Computed values

formula & space group & theory & m$_e$* [m_e] \\
\hline
CsAlP2SeS6 & C2 & r2SCAN+rVV10 & 1.50 \\
C16H18BrNO2 & P21 & r2SCAN+rVV10 & 3.90 \\
AgCu$_2$TaSe$_4$ & P-42m & r2SCAN+rVV10 & 1.10 \\
BaNbF7 & Pa-3 & DFT-r2SCAN & 45.00 \\
RaAgF$_4$ & I4/mcm & DFT-r2SCAN & 21.00 \\
SrEuAuSb & F-43m & r2SCAN+rVV10 & 0.15 \\
EuAg2Te2 & P-3m1 & r2SCAN+rVV10 & 0.11 \\
BaAcCrO$_4$ & I4mm & r2SCAN+U & 0.56 \\
Li$_3$BiMnO$_6$ & C2 & r2SCAN+U & 1.40 \\
Li$_5$MoO$_5$ & C2/m & r2SCAN+U & 1.40 \\
orthorhombic Dy$_2$TiO$_5$ & - & DFT-r2SCAN & 2.50 \\
BiAuSnTe$_3$ & P2$_1$/m & r2SCAN+rVV10 & 0.24 \\
Cs2KCa2Cl7 & I4/mmm & r2SCAN+rVV10 & 0.46 \\
NaBiWO$_4$(SeO$_4$) & I-4 & DFT-r2SCAN & 1.30 \\
Rb$_2$NaUTe$_4$ & P2/m & r2SCAN+rVV10 & 3.40 \\
Rb$_2$FeTe$_3$O$_{12}$ & R-3m & DFT-r2SCAN & 1.70 \\